First-principles data

CdZn2In2O6 (R3m, #160), +1.5% biaxial strain in the (11-20) plane by r2SCAN meta-GGA (remark: without LO-TO splitting) -> highest Γ-point phonon frequency 689 cm^-1